Calculated properties

1. ZrO2 (monoclinic, P21/c), epitaxially strained to the (001) plane of the polar phase at -1% biaxial strain, in its own lowest-energy orientation: r2SCAN+rVV10 effective coordination number of Zr 6.7, mean bond length of Zr 2.132 Å, effective coordination number of O 3.4, mean bond length of O 2.132 Å
2. tetragonal (P42/nmc) HfO2 with Zr on 75% of the cation sites, with the dopants filling adjacent cation planes in turn, normal to the polar phase's b axis, stress-free, Zr24Hf8O64 cell: r2SCAN+rVV10 effective coordination number of Zr 6.7, mean bond length of Zr 2.157 Å, effective coordination number of Hf 6.5, mean bond length of Hf 2.137 Å, effective coordination number of O 3.3, mean bond length of O 2.152 Å
3. perovskite SrTiO3 with 6 Zr for Ti in 8 formula units, one quasi-random cell, stress-free, space group P21: r2SCAN+rVV10 (remark: not checked against measurements) effective coordination number of Zr 6, largest displacement of Zr from its ideal site 0.03 Å, mean bond length of Ti 1.952 Å, shortest bond of Ti 1.838 Å, effective coordination number of Ti 5.4, largest displacement of Ti from its ideal site 0.14 Å
4. monoclinic (P21/c) ZrO2 with Se on 1.56% of the anion sites, supercell of Zr32O63Se, σij = 0 for all components: r2SCAN+rVV10 effective coordination number of Zr 6.7, mean bond length of Zr 2.148 Å, effective coordination number of O 3.4, mean bond length of O 2.147 Å, effective coordination number of Se 3.8, mean bond length of Se 2.587 Å
5. superlattice of alternating rutile TiO2 and ZrO2 layers in the (100) orientation, alternating 5 and 1 cation planes, zero stress, space group P2: r2SCAN+rVV10 (remark: not checked against measurements; the rutile cell can't hold a distortion that may lower it) effective coordination number of Zr 6, largest displacement of Zr from its ideal site 0.00 Å, largest displacement of O from its ideal site 0.14 Å
6. ferroelectric orthorhombic (Pca2_1) ZrO2 with 3.12% uncompensated oxygen vacancies (per O site), Zr32O62 supercell, +2% biaxial strain in the (111) film plane: r2SCAN+rVV10 effective coordination number of Zr 6.4, mean bond length of Zr 2.152 Å, effective coordination number of O 3.4, mean bond length of O 2.152 Å
7. monoclinic (P21/c) HfO2 with Zr on 50% of the cation sites, with the dopants filling adjacent cation planes in turn, normal to the polar phase's b axis, stress-free, Hf16Zr16O64 cell: r2SCAN+rVV10 effective coordination number of Zr 6.7, mean bond length of Zr 2.140 Å, effective coordination number of Hf 6.7, mean bond length of Hf 2.128 Å, effective coordination number of O 3.4, mean bond length of O 2.135 Å
8. zirconium-alloyed rutile TiO2 containing 1 Zr in place of Ti per 8 formula units, P1 phase, epitaxially strained in the (101) plane to match SnO2: r2SCAN+rVV10 (remark: not checked against measurements; for one orientation of the dopants) effective coordination number of Zr 6, largest displacement of Zr from its ideal site 0.04 Å, largest displacement of O from its ideal site 0.16 Å
9. superlattice of alternating rutile TiO2 and ZrO2 layers in the (110) orientation, alternating 2 and 1 cation layers, stress-free, space group P-1: r2SCAN+rVV10 (remark: not checked against measurements; the rutile cell can't hold a distortion that may lower it) effective coordination number of Zr 6, largest displacement of Zr from its ideal site 0.00 Å, largest displacement of O from its ideal site 0.12 Å
10. anion-doped polar o-ZrO2 with 3.12% of the anion sites occupied by N and 1.56% of the O sites vacant as charge compensation, Zr32O61N2 supercell, 0% biaxial strain in the (001) film plane: r2SCAN+rVV10 effective coordination number of Zr 6.7, mean bond length of Zr 2.146 Å, effective coordination number of O 3.4, mean bond length of O 2.146 Å, effective coordination number of N 3.8, mean bond length of N 2.138 Å
11. perovskite modification of SrZrO3, (001) film, +3% biaxial epitaxial strain, Pnma: r2SCAN+rVV10 (remark: not checked against measurements) effective coordination number of Zr 5.9, largest displacement of Zr from its ideal site 0.00 Å, largest displacement of O from its ideal site 0.49 Å
12. ferroelectric orthorhombic (Pca2_1) ZrO2 with 4.69% uncompensated oxygen vacancies (per O site), supercell of Zr32O61, σij = 0 for all components: r2SCAN+rVV10 effective coordination number of Zr 6.4, mean bond length of Zr 2.142 Å, effective coordination number of O 3.4, mean bond length of O 2.141 Å